## Cu$_4$UThSi$_4$ (space group P4/mmm, tetragonal), $\mathrm{Cl_{i}}$
r2SCAN results
remark: with the framework broken
single-atom chlorine binding energy in the host: -3.23 eV

## alpha-aluminum oxide
HSE06 results
bulk modulus K at the HSE06 level: 258 GPa
elastic shear modulus μ at the HSE06 level: 164 GPa
Young's modulus E from the HSE06 hybrid functional: 406 GPa
lab value: bulk modulus = 252 GPa (sapphire, 298 K), shear modulus = 159 GPa (α (corundum), ceramic, 99.9% pure), Young's modulus = 380 GPa (α)

## In$_2$SrBa$_2$O$_6$ (space group I4/mmm, tetragonal)
r2SCAN results
density: 6.26 g/cm^3
signed distance to the hull of all other phases (positive above): -1 meV atom⁻¹
energy of cohesion: 4.95 eV atom⁻¹

## Ni$_3$LaB (space group Imma, orthorhombic)
r²SCAN+rVV10 results
mean atomic volume: 14.2 Å³/atom

## CsCl-type AlDy
r2SCAN results
density: 6.84 g/cm^3
signed distance to the hull of all other phases (positive above): 37 meV atom⁻¹
D(E$_F$): 0.31 per eV per atom
lab value: AlDy (cubic): density = 6.298 g/cm³ (X-ray density)

## antiperovskite InMn$_3$N
r²SCAN+rVV10 results
density: 7.21 g/cm^3
signed distance to the hull of all other phases (positive above): -28 meV atom⁻¹
energy of cohesion: 3.94 eV atom⁻¹
D(E$_F$): 0.54 per eV per atom

## Sc$_2$GeSe$_4$ (space group Fd$\bar{3}$m, cubic)
HSEsol results
mean atomic volume: 25.1 Å³/atom

## PdTc$_3$ (space group P6$_3$/mmc, hexagonal), (0001) slab
RPA, on RPBE's structures results
hydrogen adsorption energy in the random phase approximation: -0.96 eV
adsorption energy of CO in the random phase approximation: -1.35 eV
atomic hydrogen adsorption energy minus CO adsorption energy within the random-phase approximation (RPA): 0.40 eV